Simulation summary

We ran GGA-PBE on a (0001) film of Al2O3 (about 9 Å thick, with In for the outermost Al) and found that its electron affinity (EA) is 2.48 eV. We ran LDA on a sheet of Sb2S3 in Pnma (2 layers) and found that its electron affinity (EA) is 4.49 eV. We ran LDA on an ultrathin sheet of bulk Janus 3R-MoSSe (1 monolayer) (remark: doubtful) and found that its electron affinity (EA) is 4.46 eV. When an ultrathin sheet of Bi3SbTe6 in Cm (1 monolayer) is calculated with LDA, the electron affinity (EA) is 4.35 eV. We ran GGA-PBEsol on the (0001) face of hexagonal rubidium antimonide in P63/mmc (slab thickness = 11.1 Å) and found that its electron affinity (EA) is 1.84 eV. In the lab, Rb3Sb (cubic) shows an electron affinity of 1.2 eV (p-type photocathode). When the (100) face of ScIn3Te4 in I-42m (slab thickness = 12.4 Å) is calculated with GGA-PBEsol, the electron affinity (EA) is 4.59 eV. We ran PBE0@PBE on the (110) face of zinc blende cadmium selenide in F-43m (slab thickness = 8.6 Å) and found that its electron affinity (EA) is 3.75 eV. Experimentally, CdSe (wurtzite, P63mc) has an electron affinity of 4.95 eV (300 K). We ran GGA-PBE on the (100) face of titanium dioxide-II in Pbcn (slab thickness = 4.6 Å) and found that its electron affinity (EA) is 4.84 eV. When TiO2 (rutile, P42/mnm) is measured, the electron affinity is 3.9 eV (approximate). We ran LDA on the (010) surface of Al2Se3 in Cc (13.4 Å film) and found that its electron affinity (EA) is 4.44 eV. When a (001) film of KI (about 10 Å thick, with Rb for the outermost K) is calculated with r²SCAN+D4, the electron affinity (EA) is 0.97 eV. We ran GGA-PBEsol on a sheet of Bi3Sb3Se3TeS5 (remark: doubtful) and found that its electron affinity (EA) is 4.87 eV. When the (010) face of gold(III) oxide in Fdd2 (slab thickness = 9.6 Å) is calculated with LDA, the electron affinity (EA) is 6.70 eV.